Compound & Case & Method & Remark & Result \\
\hline
(0001)-oriented wurtzite Al$_{0.67}$Sc$_{0.33}$N between shorted (110)-oriented molybdenum electrodes & 8 cation planes thick, ordered alloy with zigzag chains of the rarer cation, bcc Mo strained to fit the film, single domain, with In in place of all the outermost cations at its top interface, polarized away from the top interface, planes counted from the interface that the polarization points away from & r2SCAN+rVV10 & not checked against measurements; an interface reacted & mean cation Bader charge in cation plane 7 2.23 e; mean cation Bader charge in cation plane 8 2.05 e \\
short-circuited TiN(111)/HfO$_2$(001)/TiN(111) capacitor with a polar Pca2_1 film and Ti-terminated electrodes & 8 cation planes thick, rock-salt TiN strained to fit the film, abrupt single-domain model, polarization counted from cubic fluorite, with 1/2 O removed and 1/2 N added for each outermost cation at its top interface, polarized away from the top interface, planes counted from the interface that the polarization points away from & r2SCAN+rVV10 & not checked against measurements & mean cation Bader charge in cation plane 7 2.64 e; mean cation Bader charge in cation plane 8 1.91 e \\
shorted KNbO$_3$ FeCAP (P4mm phase, (001) orientation) with SrO-terminated SrNbO$_3$(001) on both sides & 17 cation planes thick, ending in NbO2, cubic perovskite SrNbO3 strained to fit the film, started as one domain, polarity named as it started, planes counted from the interface that the polarization points away from & r2SCAN+rVV10 & not checked against measurements; the film split into two opposed domains, so its polarization and field are only means & mean cation Bader charge in cation plane 7 2.83 e; mean cation Bader charge in cation plane 8 0.83 e; mean cation Bader charge in cation plane 9 2.81 e; mean cation Bader charge in cation plane 10 0.83 e; mean cation Bader charge in cation plane 11 2.80 e; mean cation Bader charge in cation plane 12 0.83 e \\